With transition-state theory with Eckart tunneling on PW6B95-D3(BJ)//ωB97X-D3(BJ), we obtain for the gas-phase ligand-exchange reaction SiH<sub>3</sub>N(CH<sub>3</sub>)<sub>2</sub> + SiF<sub>4</sub> → SiH<sub>2</sub>FN(CH<sub>3</sub>)<sub>2</sub> + SiHF<sub>3</sub> (remark: not checked against measurements) a log10 of the high-pressure-limit rate constant (cm³ molecule⁻¹ s⁻¹) at 100 °C of -31.8, a log10 of the high-pressure-limit rate constant (cm³ molecule⁻¹ s⁻¹) at 200 °C of -28.2, a log10 of the high-pressure-limit rate constant (cm³ molecule⁻¹ s⁻¹) at 300 °C of -25.8 and a log10 of the high-pressure-limit rate constant (cm³ molecule⁻¹ s⁻¹) at 400 °C of -24.1.